Computed values

[r2SCAN meta-GGA] H solute at the Σ13 (510)/[001] symmetrical tilt grain boundary of bcc Mo, optimal segregation site, A = 0.76 nm² per solute atom: solute-to-nearest-Mo distance for the H solute = 1.94 Å, atoms-in-molecules (AIM) charge of the H solute atom = -0.46 e, hydrogen solute atomic volume from Voronoi analysis = 11.0 Å³